DFT results

Au3Sr5 (I4/mcm) / DFT (r2SCAN) / mean Bader basin volume (Sr) 24.4 Å³ / mean Bader basin volume (Au) 46.8 Å³
C28H28Br2N4O10Zn (P-1) / r2SCAN+rVV10 / mean Bader basin volume (N) 13.4 Å³ / mean Bader basin volume (H) 5.0 Å³ / mean Bader basin volume (Zn) 8.9 Å³ / mean Bader basin volume (C) 9.5 Å³ / mean Bader basin volume (O) 16.5 Å³ / mean Bader basin volume (Br) 36.3 Å³
C18H12F4MnN2O6 (P-1) / r2SCAN+rVV10 / mean Bader basin volume (N) 14.7 Å³ / mean Bader basin volume (H) 4.3 Å³ / mean Bader basin volume (Mn) 10.3 Å³ / mean Bader basin volume (C) 8.7 Å³ / mean Bader basin volume (O) 17.0 Å³ / mean Bader basin volume (F) 15.5 Å³
AlGaYLa (Amm2) / DFT (r2SCAN) / mean Bader basin volume (La) 26.2 Å³ / mean Bader basin volume (Y) 20.0 Å³ / mean Bader basin volume (Ga) 33.2 Å³ / mean Bader basin volume (Al) 28.6 Å³
PdSc2 (Pnma) / DFT (r2SCAN) / mean Bader basin volume (Sc) 13.0 Å³ / mean Bader basin volume (Pd) 35.4 Å³
NaTl2CuF8 (P-1) / r2SCAN+U / mean Bader basin volume (Na) 8.3 Å³ / mean Bader basin volume (Tl) 16.7 Å³ / mean Bader basin volume (Cu) 10.8 Å³ / mean Bader basin volume (F) 14.1 Å³
FeLi3Na2O4 (Pnnm) / r2SCAN+U / mean Bader basin volume (Na) 8.4 Å³ / mean Bader basin volume (Li) 2.9 Å³ / mean Bader basin volume (Fe) 9.8 Å³ / mean Bader basin volume (O) 17.8 Å³
Zn2TiSc (P4/mmm) / DFT (r2SCAN) / mean Bader basin volume (Sc) 12.1 Å³ / mean Bader basin volume (Ti) 12.8 Å³ / mean Bader basin volume (Zn) 21.3 Å³
Pt3Te2 (C2/c) / DFT (r2SCAN) / mean Bader basin volume (Pt) 19.2 Å³ / mean Bader basin volume (Te) 21.3 Å³
C14H14O2S (Pc) / r2SCAN+rVV10 / mean Bader basin volume (C) 10.6 Å³ / mean Bader basin volume (H) 6.3 Å³ / mean Bader basin volume (O) 18.9 Å³ / mean Bader basin volume (S) 6.8 Å³
PtHf6As2 (P-62m) / DFT (r2SCAN) / mean Bader basin volume (Hf) 16.8 Å³ / mean Bader basin volume (Pt) 25.6 Å³ / mean Bader basin volume (As) 24.4 Å³
V4GeSiC2 (P-6m2) / DFT (r2SCAN) / mean Bader basin volume (V) 8.9 Å³ / mean Bader basin volume (Ge) 17.9 Å³ / mean Bader basin volume (Si) 16.9 Å³ / mean Bader basin volume (C) 10.7 Å³
Ag2NiV2Te6 (P-1) / r2SCAN+rVV10 / mean Bader basin volume (Ag) 25.4 Å³ / mean Bader basin volume (Ni) 12.3 Å³ / mean Bader basin volume (V) 12.0 Å³ / mean Bader basin volume (Te) 33.8 Å³
ZnPd12Ti3 (P4/mmm) / DFT (r2SCAN) / mean Bader basin volume (Ti) 9.5 Å³ / mean Bader basin volume (Pd) 16.3 Å³ / mean Bader basin volume (Zn) 11.7 Å³
Ac2MgZrO6 (P21/c) / DFT (r2SCAN) / mean Bader basin volume (Mg) 4.6 Å³ / mean Bader basin volume (Ac) 20.8 Å³ / mean Bader basin volume (Zr) 9.7 Å³ / mean Bader basin volume (O) 13.8 Å³
CuLaH4 (P21/m) / DFT (r2SCAN) / mean Bader basin volume (La) 20.3 Å³ / mean Bader basin volume (Cu) 12.4 Å³ / mean Bader basin volume (H) 6.8 Å³
LuMg3Rh4 (R-3m) / DFT (r2SCAN) / mean Bader basin volume (Lu) 12.9 Å³ / mean Bader basin volume (Mg) 5.3 Å³ / mean Bader basin volume (Rh) 24.2 Å³
WYBaNaO6 (F-43m) / DFT (r2SCAN) / mean Bader basin volume (Na) 10.0 Å³ / mean Bader basin volume (Ba) 22.5 Å³ / mean Bader basin volume (Y) 11.9 Å³ / mean Bader basin volume (W) 8.5 Å³ / mean Bader basin volume (O) 15.0 Å³
ThCsBS4 (P21/m) / r2SCAN+rVV10 / mean Bader basin volume (Cs) 36.5 Å³ / mean Bader basin volume (Th) 20.1 Å³ / mean Bader basin volume (B) 3.8 Å³ / mean Bader basin volume (S) 27.9 Å³
osmium oxide pentafluoride (Pna21) / r2SCAN+rVV10 / mean Bader basin volume (Os) 9.0 Å³ / mean Bader basin volume (O) 14.1 Å³ / mean Bader basin volume (F) 13.6 Å³
ZnCoY2C (P4/mmm) / DFT (r2SCAN) / mean Bader basin volume (Y) 15.9 Å³ / mean Bader basin volume (Co) 17.8 Å³ / mean Bader basin volume (Zn) 27.0 Å³ / mean Bader basin volume (C) 13.7 Å³
Al5Co4V (P4/mmm) / DFT (r2SCAN) / mean Bader basin volume (V) 14.3 Å³ / mean Bader basin volume (Co) 18.3 Å³ / mean Bader basin volume (Al) 6.6 Å³
Ga4InCu3La2 (P-4m2) / DFT (r2SCAN) / mean Bader basin volume (La) 22.4 Å³ / mean Bader basin volume (Cu) 17.2 Å³ / mean Bader basin volume (In) 22.2 Å³ / mean Bader basin volume (Ga) 18.9 Å³
Ni2Mg4La (Cmmm) / DFT (r2SCAN) / mean Bader basin volume (La) 23.7 Å³ / mean Bader basin volume (Mg) 12.3 Å³ / mean Bader basin volume (Ni) 35.1 Å³